Simulation summary

- trigonal AlSi3C3N (P3m1, #156): the RPA on the rivals' mixture (on r²SCAN's orbitals) RPA energy relative to competing phases 31 meV/atom
- rhombohedral ZnSeF6 (R-3, #148): the RPA on the rivals' mixture (on r²SCAN's orbitals) RPA energy relative to competing phases 20 meV/atom
- orthorhombic CuMg2NiO4 (Imma, #74): the RPA on the rivals' mixture (on r²SCAN's orbitals) RPA energy relative to competing phases 59 meV/atom